First-principles data

compound & system & method & Δz(SiF, t = 110.8 fs) [Å] & Δz(SiF, t = 139.3 fs) [Å] & Δz(SiF, t = 173.8 fs) [Å] \\
\hline
Si0.5Ge0.5(100)-(2×1), with one H on each dimer atom, then modified (H replaced by F: 1.6 per nm²) & recoil ejection of SiF from the surface, kick along the outward normal to the group SiF as a whole, which has 3 Si-Ge bonds to the surface and whose Si lies 1.53 Å below the highest atom, 1.22 nm² cell at 0 K, one trajectory after a recoil of 7.469 eV & r2SCAN molecular dynamics & 3.52 & 4.01 & 4.52 \\